LDA gives Sr2HfGeO6 (Fm-3m) (remark: without LO-TO splitting) a top optical phonon of 877 cm⁻¹.

PBE+D3(BJ) gives Al$_2$PCl$_2$Br (P2/m) a static permittivity of 6.

PBEsol gives Nb4CN3 (Cmmm) (+1.5% shear strain between [001] and [100]) a density of states within about 0.2 eV of the Fermi level of 0.398 states/eV per atom.

PBE gives V$_4$N (Pm$\bar{3}$m) a density of states within about 0.2 eV of the Fermi level of 1.234 states/eV per atom.

PBE gives CdLa2P2Te (P-6m2) a volume of 35 Å³ per atom.

rev-vdW-DF2 gives SnMoSe$_4$ (P$\bar{6}$m2) ((0001) biaxial strain, ε$_∥$ = -3%, ε$_⊥$ = 0) a mean distance to the nearest neighbour of 2.640 Å, a shortest distance from Sn to its first shell of neighbours of 2.720 Å and a longest distance from Sn to its first shell of neighbours of 2.720 Å.

LDA gives Ta$_3$Nb$_5$ (Pmmm) an energy of formation of 0.0 eV per atom.

PBEsol predicts that CoNiB (Ima2) (+1.6% biaxial strain in the (001) plane) has a lattice constant a of 4.224 Å, a lattice constant b of 4.995 Å, a lattice constant c of 4.850 Å, a density of 8.338 g/cm³, a mean distance to the nearest neighbour of 2.104 Å and a shortest distance from Co to its first shell of neighbours of 2.098 Å.